DFT results

Task: estimate the RPBE result for diffusion of the Al self-interstitial along the Σ3 (111)[1-10] symmetric tilt grain boundary in CsCl-type IrAl (remark: not checked against measurements; the defect's lowest form includes an antisite, and might come apart).
Answer: segregation energy from the same defect in bulk IrAl (negative if bound) -7.46 eV

Q: What does DFT (PBEsol) give for diffusion of the Ir vacancy along the coincidence interface of IrAl(110) with Ta-terminated WC-type TaN(0001) (matched at 9:16 surface cells, rotated by 5.9°, TaN strained by -0.4% and -4.2%) (remark: the same calculation in r2SCAN missed its lab check; an idealized interface)?
A: The segregation energy from the same defect in bulk IrAl (negative if bound) is 0.82 eV.